Simulation summary

Task: estimate the DD-PBE0 on HSE06 geometries result for a defect pair of Li replacing Ga and Al replacing Ga in monoclinic gallium oxide (charge +1, spin 3/2, on the Ga site with 4 O at a mean 1.84 Å and the Ga site with 6 O at a mean 2.00 Å, about C1 symmetry, nucleus: Li with 4 O at 1.82 to 1.94 Å, part of the defect, 1.94 Å from the atom with the most spin) (remark: the ground state is unsure).
Answer: isotropic ⁷Li hyperfine coupling a -3.31 MHz, axial ⁷Li hyperfine coupling b (A∥ = a + 2b) -0.62 MHz, quadrupole coupling eQVzz/h of ⁷Li 0.18 MHz and net spin on the atom (in its Voronoi cell) -0.008 electrons

Q: What does r²SCAN give for one impact of a neutral 50 eV Ar atom on bare Si(111), with adatoms and rest atoms (2×2) (incident along the normal, on a line that passes 1.28 Å from Si 1.3 Å below the top and 1.35 Å from Si 1.8 Å below the top, slab at 0 K, at the moment of the greatest force on the projectile) (remark: not checked against measurements; one trajectory, not a mean)?
A: The potential energy (relative to the slab at rest and the projectile far away) is 14.89 eV.

Q: What does ωB97M-V/SMD//B3LYP-D4 give for the aqueous cleavage of the Sn-O bond of Sn(OH)3-OZn(OH)(H2O)2 (a cluster model of an oxide of In, Ga, Zn or Sn, such as IGZO or ITO) by oxalic acid (3 further explicit waters, etchant at 1 mol/L, a path on which the metal first binds the new group) (remark: this method missed its lab check; the metal has fewer neighbors than in many solids, so may react far more easily than its film; the metal may hold too few waters; ωB97M-V's barriers on metals are below measured ones; forms with a further bridge, which can be much lower, were left out)?
A: The gas-phase electronic part of the Gibbs energy barrier at 25 °C is 154.0 kJ/mol, the continuum solvation part of the Gibbs energy barrier at 25 °C is -64.9 kJ/mol, the zero-point part of the Gibbs energy barrier at 25 °C is -6.7 kJ/mol, the thermal enthalpy part of the Gibbs energy barrier at 25 °C is -0.3 kJ/mol and the entropic (-TΔS) part of the Gibbs energy barrier at 25 °C is 0.3 kJ/mol.

Q: What does PBEsol ΔSCF on r²SCAN+rVV10 geometries give for a surface O atom (bonded to 2 La, and to Al of the adsorbate; 0.1 Å below the adsorbate-free surface's top heavy atom; one of 2 alike) beside the adsorbed product of the step O-H* + O-AlMeCl* → (O)2AlCl* + CH4 (earlier: AlMe2Cl monomer binds at O-H and loses Me as CH4) on hydroxylated (0001) surface of hexagonal La2O3 with 10.0 OH groups per nm² (coverage 0.83 per nm²) (remark: its lab check passed, but had no case like this; one of several forms of this termination; the surface is metastable, as it has a lower form; the product may have lower forms; a little less sure, as it converged slowly)?
A: The core-level O 1s binding energy (from the vacuum level of the adsorbate-free surface, calibrated to one measured line) is 532.69 eV.

Task: estimate the LAK on r²SCAN geometries result for an O atom (bonded to 2 In and 1 Ga at 1.80 to 2.11 Å) in amorphous In-Ga-O with In:Ga = 1:2 (defect-free, quenched sample 8) (remark: such values missed their lab check; a learned potential made the glass).
Answer: quadrupole coupling C_Q of ¹⁷O 5.58 MHz

Task: estimate the HSE06 ΔSCF on r²SCAN geometries result for a defect pair of Y replacing Hf and Ta replacing Hf in monoclinic hafnium oxide (charge 0, atom: O with 1 Ta at 1.91 Å, 1 Hf at 2.16 Å and 1 Y at 2.22 Å, 1.9 Å from the defect) (remark: such values missed their lab check).
Answer: core-level O 1s binding-energy shift (relative to the same site in the perfect crystal) 0.12 eV and core-level O 1s binding-energy shift (relative to the mean over O's sites in the perfect crystal) -0.14 eV

Task: estimate the r²SCAN with semicore states result for an O atom (bonded to 2 In and 2 Ga at 1.84 to 2.43 Å) in amorphous In-Ga-O with In:Ga = 3:1 (defect-free, quenched sample 7) (remark: such values missed their lab check; a learned potential made the glass).
Answer: quadrupole coupling C_Q of ¹⁷O -3.77 MHz

Task: estimate the vdW-DF2 result for MeOH adsorbed on bare Re(0001) (coverage 0.95 per nm², intact) (remark: the same calculation in r2SCAN+rVV10 missed its lab check).
Answer: adsorption energy (negative if bound) -0.56 eV

Q: What does PBE0-D3(BJ)//ωB97X-D3(BJ) give for the gas-phase abstraction Ir(Me-amd)(CO)2 + CH3 → Ir(CH3NC(CH3)NCH2)(CO)2 + CH4 (Me-amd: N,N'-dimethylacetamidinate) (remark: the same calculation in ωB97M-V missed its lab check on transition metals' reaction enthalpies)?
A: The reaction enthalpy at 298 K is -73.0 kJ/mol.

Task: estimate the HSE06//r²SCAN+rVV10 result for a single V adatom on monolayer MoTe2 (remark: the same calculation in r2SCAN+rVV10 missed its lab check on barriers).
Answer: hopping diffusion barrier in the easiest direction 0.297 eV

Q: What does harmonic transition-state theory on rev-vdW-DF2 give for Si3H8* → SiH3SiH2SiH2* + H* on Cl-precovered Co/Si-terminated CoSi(100) (8.5 Cl/nm²) (1.17 nm² cell) (remark: this method missed its lab check on clean surfaces' barriers; the surface itself rearranges; it may split as it lands; the layer rearranges into a higher form than its reference, and a lower one may exist)?
A: The log10 of the forward rate constant in s⁻¹ (200 °C) is 1.6, the log10 of the forward rate constant in s⁻¹ (300 °C) is 3.3 and the log10 of the forward rate constant in s⁻¹ (400 °C) is 4.5.

Task: estimate the r²SCAN on HSE06 geometries result for a defect pair of a vacancy on the O sublattice and Si replacing Zr in m-zirconia (charge +1, spin 1/2, on the O site with 3 Zr at a mean 2.09 Å, about C1 symmetry, nucleus: Zr with 6 O at 2.03 to 2.29 Å, with the most spin) (remark: not checked against measurements; this charge is never the stable one).
Answer: quadrupole coupling eQVzz/h of ⁹¹Zr -48.7 MHz